First-principles data

When the hexagonal Ti2InN(0001)/orthorhombic IrSi(010) interface is calculated with r2SCAN+rVV10, the work of interfacial separation is 5.22 J/m2, the minimum interfacial distance is 2.49 Å and the work function difference (film minus the substrate) is -0.0554 eV.
We ran r2SCAN+rVV10 on the hexagonal Sc5Ge3(0001)/hexagonal Ru(0001) interface and found that its work of interfacial separation is 3.70 J/m2, its minimum interfacial distance is 2.46 Å and its work function difference (film minus the substrate) is -0.908 eV.